Simulation summary

H|Ge1Si2|CN at +2.72% strain with 11.5×10¹² electrons per cm² / DFT (r2SCAN) / band gap change due to the Stark effect: 42 meV / gate bias voltage: 1.66 V / SiO₂-equivalent thickness of the total gate capacitance: 1.75 nm
Sr3Rh4Pb4 in I4/mmm / DFT (PBE) / E_form: -0.34 eV atom⁻¹
tetragonal CoCu2Al7 in P4/mnc / DFT (r2SCAN) / total magnetic moment per atom: 0.00 μB/atom
tetragonal SmPt3Si in P4mm / DFT (r2SCAN) / E_form: -1.17 eV atom⁻¹
tetragonal Li2PbZnO4 in I-4 / DFT (r2SCAN) / E_form: -1.57 eV atom⁻¹
rhombohedral magnesium selenite (MgSeO3) in R-3, (0001) facet / HSE06, as a correction to r²SCAN+rVV10 / ionization energy (HSE06): 6.45 eV / electron affinity (EA) from the HSE06 hybrid functional: 1.07 eV
cubic titanium phosphide (TiP) in Fm-3m, no spin / DFT (r2SCAN) / V/N: 15.5 Å³ per atom
KPtAl in P4/nmm, (001) surface / r²SCAN+rVV10 / surface formation energy: 0.16 J/m^2
SrCdI3 in R-3 / HSE06+D3 / V/N: 39.6 Å³ per atom
HfO2: monoclinic HfO2 with 2 Ti and 2 H added, and 2 Hf removed, structure fdfa4b / DFT (r2SCAN) / ΔE vs. initial structure: -1.31 eV
rhombohedral Li2ZrI6 in R-3 / r²SCAN+rVV10 / total magnetic moment per atom: 0.00 μB/atom
hexagonal germanium selenide (GeSe) in P6_3mc / r²SCAN+rVV10 / E_form: -0.12 eV atom⁻¹; vs experimental value: GeSe (Pnma): formation enthalpy = -50.3 kJ/mol (298.15 K, fluorine combustion calorimetry)
(10-14)-oriented rhombohedral CaTaN2 surface in R-3m / DFT (PBE) / surface formation energy: 0.82 J/m^2
⅔ CH3 + ⅓ SiH3 on Si(111) at +0.5% strain / DFT (PBEsol) / ΔE_graft: 0.256 eV per site
rhombohedral barium phosphide (Ba3P2) in R-3c, H at an interstitial site (H_i) / the study of a defect (r²SCAN+rVV10, against HSE06's band edges) / energy of formation of the defect with the Fermi energy at the gap centre, in the growth limit that favours it: 0.99 eV
Ho3NiBi3 in I-4m2 / DFT (r2SCAN) (remark: 4f levels left out) / calculated E_gap: 0.00 eV
(0001)-oriented hexagonal LiReN2 surface in P6_3/mmc / DFT (r2SCAN) / surface formation energy: 1.20 J/m^2
tetragonal TlTcO4Cl2 in I-4 / r²SCAN+rVV10 / density: 3.94 g/cc / decomposition energy (negative if stable): 149 meV per atom / cohesive energy Ec: 3.93 eV atom⁻¹
Si: silicon with 1 F, 1 Sb and 1 Si added, structure b5661e / our DFT code (PBEsol) / ΔE vs. initial structure: -0.04 eV
cubic Ag3TaSe4 in P-43m / r²SCAN+rVV10 / V/N: 29.1 Å³ per atom
(110)-oriented cubic IrGa2 surface in Fm-3m / DFT (r2SCAN) / surface formation energy: 1.22 J/m^2
Si(111) surface with 2/3 ML CH3 and 1/3 ML I at a strain of +3% / DFT (PBEsol) (remark: counted from the hydrogen-terminated face) / surface stress change: -0.261 N/m
cubic Rh3Sn3Ge4 in Im-3m / DFT (r2SCAN) / density: 8.70 g/cc / decomposition energy (negative if stable): 66 meV per atom / cohesive energy Ec: 4.45 eV atom⁻¹ / density of states at the Fermi level: 0.37 per eV per atom
ZrN (B1) phase at N richness 0.8 / VASP (PBEsol) / {100} facet fraction: 64.9 % / avg. workfunction: 4.16 eV / mean surface stress: 0.496 N/m
NeArAs4O6 in Cm / vdW-DF3-opt2 / E_form: -1.08 eV atom⁻¹
orthorhombic LaCuAs2 in Fmm2 / DFT (r2SCAN) / E_form: -1.00 eV atom⁻¹
monoclinic Pd2Pt2In in C2/m / DFT (r2SCAN) / total magnetic moment per atom: 0.00 μB/atom
orthorhombic Ba2AuO2Br in Immm / hybrid DFT (HSE06) / calculated E_gap: 3.86 eV
rhombohedral strontium hexafluorosilicate (SrSiF6) in R-3m / r²SCAN+U ΔSCF, scaled to measurement / absorption energy E_abs of the lowest Eu²⁺ 4f→5d transition: 4.04 eV / spectral position of the Eu(II) 5d-4f emission: 3.55 eV
CaLa2PtGe2 in C2/m / DFT (r2SCAN) / density: 6.97 g/cc / decomposition energy (negative if stable): 73 meV per atom / cohesive energy Ec: 4.87 eV atom⁻¹ / density of states at the Fermi level: 0.65 per eV per atom
KSn2Cl5 in I4/mcm, In on Sn's site / r²SCAN+rVV10, against HSE06's band edges / depth of the defect's deepest level from the nearer band edge: 1.75 eV / depth of the donor charge transition level from the CBM: 1.99 eV / dopant's acceptor transition level relative to the VBM: 1.75 eV
NdNiAl4 in Cmcm / DFT (r2SCAN) (remark: 4f levels left out) / calculated E_gap: 0.00 eV